r²SCAN gives the C-for-Si substitution on the amorphous side of the Ti₀.₅₀(Si,Ge)0.50/Si₀.₅Ge₀.₅ junction (sample 12, site 6, local environment: 4 Ti, 1 Ge, 1 Si) an excess volume introduced by the dopant of -11.6 Å^3, an energy left over after taking out the dopant atom of -0.00012 eV and a size of the volume change retained after the dopant is taken out of 0.16 Å^3.
r²SCAN gives the Se dopant occupying Si site 14 in the amorphous Ti₀.₅₀Si₀.₅₀ contact film on Si (wide sample 6, neighboring atoms: 5 Ti and 2 Si) an excess volume introduced by the dopant of 2.86 Å^3, an energy left over after taking out the dopant atom of -0.00020 eV and a size of the volume change retained after the dopant is taken out of 0.035 Å^3.
r²SCAN predicts that Ga for Ge in the film (site 15, with 5 Ti, 2 Ge and 2 Si as neighbours) at a contact of amorphous Ti0.50(Si,Ge)0.50 on Si0.5Ge0.5, wide sample 4 has an excess volume introduced by the dopant of -1.48 Å^3, an energy left over after taking out the dopant atom of 3e-05 eV and a size of the volume change retained after the dopant is taken out of 0.00053 Å^3.
r²SCAN gives the As dopant occupying the Ge position surrounded by 5 Ti and 2 Si within amorphous Ti₀.₅₀(Si,Ge)0.50 in contact with Si₀.₅Ge₀.₅ (site 6 of sample 6) an excess volume introduced by the dopant of 0.364 Å^3, an energy left over after taking out the dopant atom of 0.0013 eV and a size of the volume change retained after the dopant is taken out of 0.12 Å^3.
r²SCAN gives the indium impurity occupying silicon site 1 in plane 4, surrounded by 4 Si, at an amorphous Ti₀.₅₀Si₀.₅₀ contact on silicon (sample 11) an excess volume introduced by the dopant of 7.23 Å^3, an energy left over after taking out the dopant atom of 0.00054 eV and a size of the volume change retained after the dopant is taken out of 0.19 Å^3.
r²SCAN predicts that the aluminum impurity occupying silicon site 1 in plane 2, surrounded by 4 Si, at an amorphous Ti₀.₃₃Si₀.₆₇ contact on silicon (sample 2) has an excess volume introduced by the dopant of 2.25 Å^3, an energy left over after taking out the dopant atom of 0.00026 eV and a size of the volume change retained after the dopant is taken out of 0.59 Å^3.
r²SCAN gives As for Si in plane 1 (site 3, with 4 Ti and 3 Si as neighbours) at a contact of amorphous Ti0.62Si0.38 on Si, sample 2 an excess volume introduced by the dopant of -1.32 Å^3, an energy left over after taking out the dopant atom of 0.20 eV and a size of the volume change retained after the dopant is taken out of 2.7 Å^3.
r²SCAN predicts that the boron impurity occupying silicon site 4 in plane 4, surrounded by 4 Si, at an amorphous Ti₀.₅₀Si₀.₅₀ contact on silicon (sample 9) has an excess volume introduced by the dopant of -13.3 Å^3, an energy left over after taking out the dopant atom of 0.0011 eV and a size of the volume change retained after the dopant is taken out of 0.26 Å^3.
r²SCAN gives the phosphorus impurity occupying silicon site 4 in plane 3, surrounded by 4 Si, at an amorphous Co₀.₅₀Si₀.₅₀ contact on silicon (sample 2) an excess volume introduced by the dopant of -0.671 Å^3, an energy left over after taking out the dopant atom of 0.00022 eV and a size of the volume change retained after the dopant is taken out of 0.095 Å^3.
r²SCAN gives the Se-doped a-Ti₀.₅₀(Si,Ge)0.50/Si₀.₅Ge₀.₅ contact (sample 4, dopant on Ge site 3 in plane 5, with 1 Ge and 3 Si neighbors) an excess volume introduced by the dopant of 11.5 Å^3, an energy left over after taking out the dopant atom of -0.00053 eV and a size of the volume change retained after the dopant is taken out of 0.99 Å^3.
r²SCAN gives the In dopant occupying Si site 1 in plane 2 of an amorphous Hf₀.₅₀Si₀.₅₀ contact to Si (1 Hf and 4 Si nearest neighbors, sample 3) an excess volume introduced by the dopant of 5.91 Å^3, an energy left over after taking out the dopant atom of 0.0013 eV and a size of the volume change retained after the dopant is taken out of 0.26 Å^3.
r²SCAN gives S_Si at the a-Ti₀.₅₀Si₀.₅₀/Si contact (plane 4, site 8, 4 Si neighbours, wide sample 7) an excess volume introduced by the dopant of 1.15 Å^3, an energy left over after taking out the dopant atom of 0.0028 eV and a size of the volume change retained after the dopant is taken out of 0.061 Å^3.
r²SCAN predicts that Sb substituting for Si in atomic plane 5 of the interface between amorphous Ti₀.₃₃(Si,Ge)0.67 and Si₀.₅Ge₀.₅ (site 1, coordinated by 1 Ge and 3 Si, sample 4) has an excess volume introduced by the dopant of 9.18 Å^3, an energy left over after taking out the dopant atom of 0.00054 eV and a size of the volume change retained after the dopant is taken out of 0.037 Å^3.
r²SCAN predicts that substitutional S on Ge site 7 (3 Ti, 1 Ge and 2 Si neighbors) in plane 1 of the amorphous Ti₀.₅₀(Si,Ge)0.50/Si₀.₅Ge₀.₅ contact (wide sample 2) has an excess volume introduced by the dopant of 4.76 Å^3, an energy left over after taking out the dopant atom of 0.0010 eV and a size of the volume change retained after the dopant is taken out of 0.11 Å^3.
r²SCAN predicts that In substituting for Ge in plane 1 at the interface of amorphous Ti₀.₃₃(Si,Ge)0.67 on Si₀.₅Ge₀.₅ (site 3, with 2 Ti, 1 Ge and 2 Si neighbors, sample 3) has an excess volume introduced by the dopant of 4.98 Å^3, an energy left over after taking out the dopant atom of 0.00076 eV and a size of the volume change retained after the dopant is taken out of 0.41 Å^3.
r²SCAN predicts that the phosphorus impurity occupying silicon site 1 in plane 4, surrounded by 4 Si, at an amorphous Ti₀.₃₃Si₀.₆₇ contact on silicon (sample 1) has an excess volume introduced by the dopant of -1.08 Å^3, an energy left over after taking out the dopant atom of 0.00067 eV and a size of the volume change retained after the dopant is taken out of 0.0033 Å^3.